Relaxed structures from a DFT study of Ga on Sn's site next to Nb on Sn's site in SnO2 (P42/mnm)

They can include metastable forms, forms that only their symmetry keeps from distorting, and reference structures, such as a clean host or a free molecule. Many lattices were held, and may come from another functional. Learned potentials proposed many of the starting structures, and made any amorphous part.

A supercell with the defect (1 Ga, 1 Nb, 80 O and 38 Sn atoms, charge +1, net moment 1 μB), relaxed in HSE06:
120
Lattice="9.5191 -4.7596 -6.4013 -4.7596 -9.5191 6.4013 -9.5191 4.7596 -6.4013" pbc="T T T"
O 0.931 -0.93 -11.204
O 1.454 -3.307 -9.593
O -1.445 -1.426 -9.611
Sn 0.076 -0.075 -9.554
O -3.267 1.445 -9.627
O -3.859 -5.693 -8.006
O -0.924 -3.833 -7.998
O 3.851 -3.848 -7.994
Sn -2.376 -2.376 -8.001
Sn 2.396 -2.408 -7.987
O -3.822 -0.919 -8.005
O 0.947 -0.947 -7.95
O -5.655 0.916 -8.004
O -3.402 -8.128 -6.4
O -1.494 -6.237 -6.402
O 3.305 -6.22 -6.401
Sn -4.759 -4.755 -6.402
Sn -0.013 -4.771 -6.399
Sn 4.768 -4.766 -6.397
O -3.298 -3.301 -6.402
O 1.455 -3.313 -6.386
O 6.235 -3.297 -6.399
O -6.215 -1.457 -6.4
O -1.451 -1.452 -6.387
Sn -4.744 -0.008 -6.399
Sn 0.005 -0.002 -6.366
O -3.273 1.446 -6.399
O -8.061 1.46 -6.407
Ga -9.34 4.58 -6.396
O -5.669 -8.608 -4.865
O -0.943 -8.613 -4.808
O 3.845 -8.585 -4.808
Sn -2.41 -7.173 -4.819
Sn -7.217 -7.054 -4.812
Sn 2.373 -7.141 -4.803
Sn 7.18 -7.117 -4.818
O -3.846 -5.688 -4.806
O 0.904 -5.695 -4.803
O 5.711 -5.671 -4.807
O -5.684 -3.838 -4.8
O -0.924 -3.839 -4.798
O 3.853 -3.832 -4.8
Sn -7.144 -2.376 -4.8
Sn -2.379 -2.389 -4.799
Sn 2.37 -2.381 -4.792
O -8.607 -0.925 -4.797
O -3.816 -0.918 -4.792
O -5.674 0.914 -4.804
Sn -7.132 2.366 -4.796
O 0.903 -0.903 -4.731
O -1.465 -10.982 -3.192
Sn -0.009 -9.518 -3.205
Sn 4.762 -9.494 -3.202
O -3.349 -8.061 -3.212
O 1.453 -8.063 -3.201
O 6.238 -8.044 -3.212
O -6.198 -6.236 -3.226
O -1.485 -6.23 -3.213
O 3.303 -6.219 -3.204
Sn -0.011 -4.775 -3.201
Sn 4.767 -4.769 -3.207
Sn -9.542 -4.74 -3.186
Sn -4.747 -4.744 -3.204
O -8.07 -3.297 -3.197
O -3.281 -3.281 -3.185
O 1.463 -3.32 -3.196
O -11.004 -1.469 -3.179
O -6.214 -1.459 -3.198
O -1.408 -1.431 -3.202
Sn -9.529 -0.01 -3.194
Sn -4.755 -0.002 -3.2
O -3.324 1.483 -3.202
Sn 2.358 -11.87 -1.608
O 0.899 -10.424 -1.587
O -5.656 -8.62 -1.598
O -0.955 -8.591 -1.614
O 3.842 -8.588 -1.597
Sn -7.115 -7.151 -1.605
Sn -2.397 -7.127 -1.602
Sn 2.377 -7.138 -1.6
O -8.59 -5.688 -1.609
O -3.842 -5.673 -1.6
O 0.912 -5.688 -1.601
O -10.475 -3.849 -1.588
O -5.679 -3.839 -1.603
O -0.912 -3.822 -1.602
Sn -11.944 -2.404 -1.579
Sn -7.141 -2.38 -1.598
Sn 2.4 -2.408 -1.604
Sn -2.344 -2.346 -1.581
O -8.609 -0.928 -1.594
O -3.806 -0.903 -1.6
O 0.915 -0.914 -1.644
O -1.466 -10.974 0.014
O 3.3 -10.984 0.001
Sn -0.042 -9.484 -0.006
O -3.315 -8.055 0.014
O 1.445 -8.054 0.001
O -10.985 -6.224 -0.007
O -6.197 -6.23 0.002
O -1.467 -6.21 -0.003
Sn -9.519 -4.771 -0.003
Sn 0.002 -4.76 0
Sn -4.752 -4.743 0
O -8.066 -3.306 -0.003
O -3.273 -3.277 -0.001
O -1.379 -1.374 0
O 0.883 -10.395 1.598
O -0.952 -8.585 1.612
Sn -7.139 -7.127 1.605
Sn -2.384 -7.119 1.604
O -8.604 -5.682 1.597
O -3.843 -5.676 1.606
O -0.914 -3.834 1.602
O -5.662 -8.613 1.686
O -1.455 -10.984 3.206
O -3.337 -8.1 3.202
O -6.236 -6.182 3.2
Nb -4.785 -9.493 3.292
O -5.692 -8.588 4.638
